Relaxed structures from a DFT study of O on N's site at the threading screw (c-type) dislocation in AlN (P63mc)

They can include metastable forms and reference structures, such as a clean host or a free molecule. Learned potentials proposed many of the starting structures, and made any amorphous part.

The defect in the dipole's cell (Al336N335O, charge +1), relaxed in r2SCAN:
672
Lattice="17.0646 -18.8737 2.4891 20.2065 18.8737 -2.4891 0 0 9.9566" pbc="T T T"
N 26.644 11.68 -1.415
N 17.379 11.672 -1.338
N 15.855 14.326 -1.333
N 20.461 11.69 -1.207
N 23.554 11.69 -1.234
N 18.916 14.402 -1.099
Al 14.231 9.885 -1.033
N 22.01 14.401 -1.047
Al 26.67 9.88 -0.87
Al 15.802 7.221 -0.831
Al 17.353 9.881 -0.771
Al 15.801 12.534 -0.836
N 20.463 17.106 -0.785
Al 18.901 7.189 -0.651
Al 25.118 7.185 -0.742
Al 20.455 9.884 -0.656
Al 23.562 9.884 -0.689
Al 25.12 12.577 -0.673
Al 17.347 4.504 -0.561
Al 22.01 7.186 -0.621
Al 18.903 12.578 -0.625
Al 22.011 12.58 -0.573
Al 20.454 4.496 -0.468
Al 23.574 4.488 -0.518
Al 17.351 15.256 -0.503
Al 20.461 15.272 -0.383
Al 18.902 1.81 -0.234
Al 22.016 1.806 -0.223
N 34.389 1.825 -0.23
N 4.915 4.508 -0.109
N 31.221 1.877 0.03
Al 1.81 0.886 0.096
Al 4.903 0.884 0.091
N 7.98 4.615 0.091
Al 14.114 -0.92 0.195
Al 7.943 0.928 0.247
Al 35.973 0.887 0.156
N 9.336 2.076 0.17
N 32.841 4.526 0.233
Al 26.573 -0.921 0.292
Al 32.788 0.962 0.311
N 9.597 7.206 0.394
Al 15.765 -3.577 0.492
Al 25.073 -3.6 0.519
Al 6.456 3.596 0.478
N 11.151 9.887 0.532
N 11.065 -4.5 0.6
N 11.16 4.506 0.581
N 29.802 -4.496 0.656
Al 11.066 1.501 0.669
N 29.715 4.496 0.703
Al 12.663 -3.525 0.823
Al 29.725 -1.514 0.8
Al 7.978 6.348 0.802
N 12.71 7.206 0.751
Al 26.596 -6.351 0.881
Al 28.082 -3.787 0.933
Al 31.322 3.544 0.927
Al 9.449 3.773 0.877
N 28.189 7.187 0.889
N 14.258 9.899 0.869
N 12.874 1.964 1.033
N 26.633 9.874 1.03
N 7.978 -4.486 1.056
N 26.632 4.467 1.136
N 14.282 4.556 1.09
N 15.818 7.213 1.07
N 17.361 9.903 1.128
N 15.803 12.603 1.061
Al 11.13 -6.282 1.181
N 31.523 -1.951 1.157
N 9.562 -1.734 1.222
Al 11.118 6.304 1.159
N 18.902 7.184 1.25
N 25.088 7.179 1.155
N 20.452 9.894 1.245
N 23.543 9.891 1.211
N 25.091 12.594 1.229
Al 9.572 -8.987 1.324
Al 29.742 -6.308 1.253
N 4.903 -4.477 1.348
N 28.225 1.682 1.305
N 17.347 4.475 1.339
Al 29.78 6.283 1.294
N 21.998 7.181 1.28
Al 12.671 8.996 1.308
N 18.905 12.608 1.274
N 21.998 12.6 1.327
N 20.445 4.473 1.434
N 23.547 4.469 1.385
N 17.346 15.308 1.386
Al 9.565 -3.615 1.511
N 6.432 -1.775 1.528
Al 28.221 8.981 1.472
Al 14.22 11.684 1.46
N 20.449 15.301 1.515
Al 8.016 -6.299 1.553
Al 31.348 -3.695 1.632
N 15.768 1.75 1.575
N 25.072 1.765 1.574
Al 28.219 3.592 1.59
Al 12.704 3.683 1.553
Al 14.236 6.345 1.568
Al 26.666 6.289 1.644
Al 15.787 9.006 1.613
N 3.356 -1.771 1.672
N 34.437 -1.757 1.66
N 18.879 1.77 1.666
N 21.984 1.77 1.678
Al 25.107 8.978 1.72
Al 17.337 11.69 1.742
Al 26.653 11.65 1.668
Al 15.756 14.386 1.732
Al 17.334 6.297 1.808
Al 18.893 8.989 1.796
Al 22.002 8.986 1.834
Al 23.556 11.68 1.843
Al 6.471 -3.609 1.917
Al 15.772 3.607 1.909
Al 20.445 6.292 1.91
Al 23.555 6.29 1.863
Al 20.447 11.684 1.87
N 17.298 -0.928 1.987
N 20.417 -0.922 1.977
N 23.514 -0.932 2.008
N 1.799 0.925 1.997
N 4.902 0.931 1.997
Al 25.109 3.605 1.967
Al 18.884 14.38 1.98
Al 22.004 14.374 2.03
Al 3.363 -3.602 2.079
N 14.091 -0.975 2.115
N 7.948 0.942 2.113
N 35.951 0.93 2.051
Al 18.882 3.602 2.071
Al 21.993 3.601 2.089
Al 7.886 -0.885 2.222
N 26.545 -0.949 2.166
Al 10.672 -0.713 2.202
Al 14.135 0.948 2.183
N 32.756 0.974 2.217
N 18.87 -14.374 2.335
N 18.867 -3.609 2.256
N 21.979 -3.612 2.274
Al 4.9 -0.911 2.338
Al 32.832 -0.937 2.264
Al 29.296 0.665 2.341
Al 17.312 0.912 2.332
Al 26.519 0.885 2.277
Al 20.448 17.064 2.282
N 15.751 -14.366 2.434
N 20.425 -6.294 2.436
N 15.749 -3.616 2.387
N 25.087 -3.626 2.425
Al 1.812 -0.908 2.383
Al 35.98 -0.908 2.399
Al 20.423 0.911 2.366
Al 23.516 0.909 2.357
N 10.979 1.004 2.434
N 6.473 3.623 2.384
N 17.317 -11.683 2.517
N 20.426 -11.678 2.483
N 18.872 -8.987 2.518
N 21.978 -8.979 2.549
N 17.316 -6.297 2.49
N 23.538 -6.306 2.53
N 23.521 -11.647 2.6
N 15.766 -8.997 2.634
N 29.592 -1.076 2.621
N 14.204 -11.668 2.7
N 25.095 -9 2.727
N 14.205 -6.337 2.691
N 12.634 -3.679 2.728
Al 15.736 -1.766 2.725
Al 18.859 -1.78 2.661
Al 21.957 -1.783 2.678
Al 3.357 1.784 2.678
N 9.554 3.7 2.737
N 8.024 6.329 2.702
N 26.636 -6.336 2.781
N 28.161 -3.725 2.798
Al 25.011 -1.795 2.801
Al 6.438 1.787 2.773
Al 34.401 1.776 2.811
N 31.286 3.676 2.832
Al 17.323 -15.289 2.884
Al 20.424 -15.293 2.857
N 12.64 -8.99 2.89
Al 20.417 -4.479 2.91
Al 18.877 -12.594 3.035
N 11.075 -11.677 3.005
Al 17.322 -4.477 2.965
Al 23.511 -4.492 2.995
Al 28.013 -1.897 3.019
Al 9.493 1.854 3.042
Al 4.909 4.486 2.966
Al 14.221 -15.277 3.063
Al 15.777 -12.586 3.142
Al 21.97 -12.587 3.078
Al 17.332 -9.894 3.146
Al 20.424 -9.887 3.106
Al 18.876 -7.183 3.069
Al 21.966 -7.18 3.094
N 11.081 -6.301 3.081
N 11.159 6.283 3.06
Al 23.509 -9.874 3.219
N 9.532 -8.99 3.222
Al 15.788 -7.2 3.194
N 29.771 -6.295 3.151
Al 14.238 -4.536 3.175
Al 7.977 4.525 3.223
N 29.735 6.297 3.196
N 12.707 8.98 3.208
Al 14.231 -9.882 3.33
Al 25.056 -7.208 3.272
Al 26.574 -4.544 3.28
Al 12.723 -1.957 3.315
Al 32.894 4.541 3.268
Al 12.675 -12.57 3.392
N 9.421 -3.723 3.38
Al 31.369 1.957 3.417
N 12.671 3.528 3.45
N 28.191 8.987 3.372
N 14.251 11.692 3.358
Al 26.628 -9.881 3.466
Al 12.677 -7.198 3.479
N 7.955 -6.33 3.454
N 31.285 -3.556 3.512
N 28.075 3.7 3.462
N 14.25 6.278 3.462
N 26.612 6.321 3.546
Al 9.564 7.193 3.466
N 15.805 8.986 3.511
Al 11.121 -9.891 3.629
Al 28.176 -7.199 3.572
N 25.082 8.99 3.621
Al 11.118 9.887 3.614
N 17.354 11.697 3.638
N 26.634 11.668 3.569
N 15.791 14.421 3.613
Al 11.098 -4.512 3.666
Al 29.691 -4.524 3.738
Al 11.075 4.5 3.679
N 17.348 6.273 3.706
N 18.902 8.983 3.695
N 21.996 8.983 3.735
N 23.548 11.696 3.744
Al 9.565 -7.207 3.84
N 6.427 -3.576 3.827
N 10.961 -1.369 3.798
N 15.787 3.566 3.8
Al 29.745 4.511 3.764
N 20.445 6.275 3.81
N 23.537 6.273 3.766
Al 12.663 7.193 3.841
N 20.451 11.695 3.771
N 29.609 1.338 3.919
N 25.077 3.566 3.879
Al 14.222 9.892 3.946
N 18.897 14.407 3.883
N 22.008 14.402 3.932
N 3.338 -3.573 3.978
N 18.886 3.575 3.97
N 21.984 3.572 3.989
Al 28.215 7.203 3.959
N 7.902 -0.866 4.069
N 26.545 0.846 4.136
N 14.126 0.868 4.097
Al 14.198 4.49 4.144
Al 15.775 7.195 4.146
Al 26.661 9.876 4.112
Al 15.774 12.593 4.118
Al 7.967 -4.594 4.173
Al 9.286 -2.054 4.204
Al 31.085 -1.758 4.197
N 4.88 -0.877 4.237
N 32.764 -0.885 4.183
N 17.308 0.879 4.225
Al 26.614 4.585 4.246
Al 25.092 7.214 4.238
Al 17.335 9.89 4.201
N 20.482 17.101 4.182
N 1.793 -0.879 4.281
N 35.947 -0.88 4.29
N 20.423 0.881 4.265
N 23.513 0.875 4.257
Al 12.458 1.766 4.252
Al 27.931 2.044 4.294
Al 18.884 7.191 4.324
Al 20.445 9.887 4.322
Al 23.553 9.894 4.29
Al 25.118 12.58 4.305
Al 4.902 -4.505 4.427
Al 17.314 4.496 4.414
Al 21.995 7.192 4.358
Al 18.892 12.582 4.352
Al 22.006 12.583 4.406
Al 20.432 4.499 4.51
Al 23.54 4.5 4.463
Al 17.329 15.268 4.464
N 15.802 -1.822 4.62
N 18.887 -1.809 4.561
N 21.988 -1.811 4.58
N 3.379 1.81 4.578
Al 15.706 1.805 4.594
Al 20.46 15.27 4.591
Al 6.434 -1.808 4.666
N 25.086 -1.817 4.7
Al 34.349 -1.805 4.664
N 6.518 1.81 4.675
Al 18.858 1.809 4.737
Al 25.054 1.81 4.708
N 34.441 1.818 4.706
N 17.313 -15.26 4.783
N 20.426 -15.262 4.758
N 20.434 -4.499 4.811
O 27.994 -1.964 4.837
Al 3.35 -1.809 4.756
Al 21.97 1.81 4.761
N 18.876 -12.577 4.935
N 17.327 -4.505 4.864
N 23.548 -4.506 4.897
N 9.7 1.859 4.899
N 4.939 4.499 4.869
N 14.197 -15.254 4.958
N 15.761 -12.572 5.042
N 21.985 -12.57 4.979
N 17.327 -9.894 5.046
N 20.433 -9.883 5.007
N 18.88 -7.194 4.969
N 21.989 -7.188 4.995
N 23.539 -9.875 5.118
N 15.786 -7.225 5.093
N 14.263 -4.613 5.071
N 12.91 -2.073 5.148
Al 17.342 -0.88 5.06
Al 20.43 -0.881 5.058
Al 23.518 -0.877 5.105
Al 1.825 0.885 5.073
Al 4.938 0.881 5.08
Al 35.999 0.885 5.118
N 8.058 4.517 5.114
Al 17.318 -17.088 5.19
N 14.209 -9.875 5.228
N 25.099 -7.205 5.17
N 26.651 -4.523 5.173
Al 14.303 -0.924 5.222
Al 26.62 -0.884 5.201
Al 8.131 0.923 5.177
N 32.912 4.618 5.163
N 12.651 -12.536 5.282
Al 18.882 -3.577 5.336
Al 32.946 0.91 5.309
N 31.554 2.067 5.256
Al 18.878 -14.392 5.413
N 26.665 -9.887 5.365
N 12.647 -7.205 5.381
Al 21.978 -3.581 5.352
N 9.611 7.198 5.364
Al 15.778 -14.389 5.514
N 11.089 -9.888 5.53
N 28.222 -7.202 5.47
Al 20.428 -6.277 5.515
Al 15.788 -3.593 5.453
Al 25.065 -3.588 5.515
Al 6.48 3.581 5.473
N 11.157 9.89 5.514
Al 17.334 -11.693 5.595
Al 20.427 -11.687 5.562
Al 18.882 -8.984 5.596
Al 21.973 -8.977 5.63
Al 17.337 -6.284 5.565
Al 23.526 -6.285 5.614
N 11.086 -4.502 5.565
N 29.741 -4.497 5.625
Al 11.182 -1.496 5.649
N 11.18 4.503 5.573
Al 23.513 -11.671 5.688
Al 15.796 -8.999 5.714
N 9.536 -7.201 5.74
N 29.731 4.496 5.665
N 12.706 7.195 5.737
Al 14.237 -11.669 5.773
Al 25.076 -8.992 5.807
Al 14.266 -6.346 5.785
Al 29.828 1.514 5.771
Al 9.582 3.529 5.799
Al 8.019 6.295 5.773
N 14.259 9.89 5.844
Al 26.623 -6.305 5.856
Al 12.796 -3.769 5.858
Al 28.14 -3.566 5.865
N 28.187 7.204 5.86
Al 12.677 -8.992 5.968
N 9.373 -1.959 6.016
Al 31.451 3.778 5.953
N 14.269 4.488 6.026
N 15.811 7.192 6.042
N 26.643 9.898 6.012
N 15.84 12.558 6.019
Al 11.124 -11.677 6.091
Al 11.128 -6.3 6.146
N 7.965 -4.551 6.077
N 30.951 -1.753 6.089
N 28.015 1.955 6.104
Al 11.115 6.285 6.15
N 25.081 7.206 6.139
N 17.367 9.882 6.1
Al 29.717 -6.282 6.24
N 12.684 1.739 6.193
N 26.613 4.546 6.152
N 18.904 7.179 6.226
N 20.455 9.891 6.223
N 23.545 9.901 6.19
N 25.104 12.606 6.204
Al 9.573 -8.991 6.3
N 4.9 -4.471 6.326
N 17.347 4.478 6.317
Al 29.779 6.303 6.261
N 21.999 7.181 6.259
Al 12.674 8.988 6.286
N 18.915 12.598 6.253
N 22.007 12.602 6.305
N 20.449 4.471 6.411
N 23.548 4.467 6.364
Al 14.237 11.673 6.426
N 17.383 15.309 6.374
Al 9.543 -3.678 6.537
Al 31.241 -3.573 6.51
N 15.817 1.777 6.498
Al 12.682 3.619 6.481
Al 14.231 6.301 6.521
Al 28.228 8.996 6.451
N 20.472 15.303 6.49
Al 8.01 -6.34 6.556
N 34.456 -1.759 6.578
N 6.481 -1.746 6.561
N 25.119 1.739 6.603
N 18.897 1.771 6.639
Al 28.188 3.683 6.628
Al 26.659 6.339 6.647
Al 15.787 8.989 6.585
Al 26.677 11.685 6.646
N 3.373 -1.768 6.656
N 22.005 1.765 6.662
Al 25.11 9.001 6.703
Al 17.358 11.658 6.718
Al 15.842 14.292 6.717
Al 17.336 6.296 6.785
Al 23.558 6.292 6.842
Al 18.899 8.98 6.773
Al 22.007 8.987 6.812
Al 20.459 11.68 6.848
Al 23.567 11.688 6.822
Al 6.476 -3.604 6.896
Al 15.778 3.611 6.886
Al 25.117 3.603 6.949
Al 20.448 6.29 6.889
N 17.345 -0.928 6.966
N 20.451 -0.923 6.958
N 23.577 -0.931 7
N 1.824 0.925 6.974
N 4.946 0.932 6.975
N 35.989 0.933 7.027
Al 18.889 3.602 7.046
Al 18.918 14.369 6.957
Al 22.024 14.376 7.009
N 17.329 -17.062 7.09
Al 3.366 -3.6 7.06
N 26.814 -0.977 7.101
N 14.299 -0.938 7.087
N 8.154 0.978 7.098
Al 22.001 3.598 7.071
N 18.884 -3.609 7.236
Al 8.115 -0.944 7.168
Al 11.575 0.721 7.176
Al 14.362 0.889 7.194
Al 26.752 0.946 7.223
N 32.944 0.973 7.193
N 18.883 -14.375 7.314
N 21.998 -3.612 7.251
Al 4.938 -0.908 7.32
Al 30.335 -0.643 7.339
Al 17.352 0.913 7.307
Al 20.446 0.911 7.346
Al 23.561 0.91 7.347
Al 20.497 17.063 7.272
N 15.771 -14.363 7.412
N 20.435 -6.296 7.415
N 15.773 -3.618 7.359
N 25.116 -3.614 7.409
N 11.271 -0.995 7.41
Al 1.834 -0.909 7.361
Al 36.04 -0.907 7.365
Al 33.183 -0.783 7.417
N 6.495 3.619 7.368
N 17.327 -11.681 7.495
N 20.438 -11.682 7.463
N 18.88 -8.989 7.497
N 21.989 -8.985 7.529
N 17.326 -6.299 7.466
N 23.55 -6.299 7.513
N 23.547 -11.676 7.584
N 15.776 -8.987 7.613
Al 18.891 -1.78 7.644
N 29.904 1.054 7.559
N 14.226 -11.64 7.672
N 25.104 -8.999 7.704
N 14.222 -6.323 7.685
N 26.66 -6.327 7.746
N 12.692 -3.694 7.717
Al 15.809 -1.782 7.746
Al 21.998 -1.784 7.657
Al 25.141 -1.769 7.742
Al 3.384 1.784 7.652
Al 6.509 1.769 7.708
N 9.61 3.683 7.704
N 8.037 6.338 7.665
Al 20.44 -15.294 7.835
N 28.23 -3.646 7.767
Al 34.483 1.825 7.83
N 31.349 3.724 7.814
Al 17.337 -15.29 7.862
N 12.645 -8.98 7.868
Al 17.337 -4.482 7.94
Al 20.433 -4.479 7.889
Al 4.921 4.479 7.948
Al 14.238 -15.27 8.016
Al 18.886 -12.594 8.013
N 11.088 -11.664 7.994
Al 18.884 -7.184 8.047
N 11.087 -6.276 8.047
Al 23.534 -4.48 7.979
Al 12.752 -1.849 8.019
Al 15.787 -12.58 8.116
Al 21.983 -12.595 8.059
Al 17.339 -9.891 8.125
Al 20.431 -9.889 8.085
Al 21.978 -7.182 8.073
N 29.781 -6.283 8.144
Al 31.405 1.904 8.144
N 11.163 6.303 8.051
Al 23.524 -9.888 8.195
N 9.537 -8.97 8.201
Al 15.799 -7.195 8.181
Al 25.073 -7.202 8.243
Al 14.268 -4.519 8.202
Al 26.622 -4.528 8.218
Al 8.005 4.537 8.152
N 29.739 6.283 8.161
N 12.713 8.989 8.185
Al 14.242 -9.864 8.31
Al 9.522 1.96 8.293
Al 32.928 4.545 8.299
N 14.272 11.676 8.327
Al 12.714 -12.519 8.376
Al 26.634 -9.889 8.443
N 31.454 -3.672 8.403
N 9.575 -3.521 8.435
Al 28.206 -1.927 8.368
N 12.825 3.727 8.351
N 14.292 6.332 8.422
Al 9.566 7.197 8.449
N 28.195 8.977 8.351
Al 12.681 -7.187 8.453
N 7.996 -6.271 8.45
N 28.231 3.518 8.524
N 26.651 6.267 8.542
N 15.822 8.997 8.486
Al 11.125 -9.876 8.61
Al 28.187 -7.192 8.555
Al 11.147 4.513 8.638
N 25.096 8.976 8.601
Al 11.121 9.882 8.59
Al 11.171 -4.494 8.663
Al 29.788 -4.497 8.712
N 17.364 6.28 8.688
N 23.553 6.264 8.741
N 18.915 8.976 8.675
N 22.005 8.978 8.713
Al 9.583 -7.187 8.831
N 6.46 -3.561 8.787
N 11.285 1.376 8.774
N 15.821 3.579 8.796
N 25.112 3.554 8.84
Al 29.818 4.507 8.766
N 20.458 6.271 8.789
Al 12.68 7.206 8.807
N 29.957 -1.339 8.903
N 18.911 3.574 8.946
Al 28.232 7.19 8.948
N 3.361 -3.572 8.958
N 14.344 0.871 9.042
N 22.008 3.57 8.969
Al 8.049 -4.485 9.131
N 8.123 -0.863 9.082
N 26.774 0.846 9.136
Al 14.281 4.596 9.143
Al 9.79 -1.762 9.239
N 4.941 -0.875 9.213
N 33.016 -0.847 9.206
N 17.368 0.879 9.206
N 20.46 0.881 9.244
N 23.58 0.875 9.239
Al 12.961 2.058 9.177
Al 26.696 4.48 9.209
Al 31.626 -2.042 9.295
N 1.829 -0.878 9.259
N 36.02 -0.874 9.261
Al 28.462 1.739 9.283
Al 4.935 -4.493 9.402
N 18.866 -1.807 9.544
Al 6.543 -1.801 9.581
N 15.726 -1.806 9.648
N 21.982 -1.812 9.554
N 25.085 -1.823 9.638
N 3.355 1.812 9.551
N 6.442 1.826 9.604
Al 15.815 1.811 9.635
Al 25.179 1.796 9.624
N 20.439 -15.261 9.734
Al 3.394 -1.807 9.728
Al 34.502 -1.825 9.736
N 17.326 -15.258 9.763
N 17.305 -4.496 9.842
N 20.426 -4.496 9.789
N 14.219 -15.234 9.922
N 18.879 -12.574 9.913
N 18.871 -7.188 9.948
N 23.541 -4.506 9.878
N 12.541 -1.854 9.877
N 15.768 -12.561 10.017
N 21.989 -12.576 9.959
N 17.322 -9.882 10.025
N 20.43 -9.883 9.985
N 21.982 -7.189 9.972
Al 17.308 -0.878 10.049
Al 20.423 -0.883 10.034
N 23.535 -9.881 10.092
N 15.762 -7.193 10.078
N 25.084 -7.228 10.141
N 26.611 -4.611 10.111
N 14.185 -4.513 10.093
Al 23.523 -0.885 10.06
Al 17.346 -17.085 10.172
N 14.208 -9.866 10.209
N 27.995 -2.059 10.219
N 12.669 -12.535 10.275
N 26.665 -9.886 10.344
Al 18.87 -3.575 10.313
Al 21.973 -3.58 10.33
Al 18.888 -14.39 10.391
N 12.633 -7.193 10.351
Al 15.793 -14.373 10.488
Al 20.429 -11.687 10.54
N 11.089 -9.884 10.508
N 28.223 -7.202 10.457
Al 17.327 -6.274 10.548
Al 20.423 -6.275 10.492
Al 17.337 -11.684 10.574
Al 18.879 -8.98 10.575
Al 21.971 -8.978 10.605
Al 23.521 -6.289 10.586
Al 23.517 -11.675 10.657
Al 15.787 -8.979 10.694
N 9.539 -7.193 10.727
Al 14.246 -11.659 10.76
Al 25.067 -9.004 10.784
Al 14.225 -6.29 10.756
Al 12.676 -8.98 10.946
Al 11.127 -11.676 11.064
N 17.308 -17.061 12.071
